Calculated properties

crystal  case  method  remark  substitution energy (Ge taken from solid Ge, Ir returned to solid Ir) [eV]
Ge_Ir in IrSi(011) (Si-terminated, site depth 3.5 Å)  c > a > b cell setting  RPBE on rescaled rev-vdW-DF2 geometries  the same calculation in rev-vdW-DF2 missed its lab check on pure metals; a whole plane shifted sideways, so it may depend on the slab's size  1.88